Compound	Space group	Case	Functional	Density of states within about 0.2 eV of the Fermi level [states/eV per atom]
(001)-oriented orthorhombic YNiIn2 surface	Cmcm, no. 63	thickness t = 10.9 Å	mBEEF	0.753
(010)-oriented orthorhombic Sr3Al2Ge2 surface	Immm, no. 71	thickness t = 7.2 Å	HSE06	0.470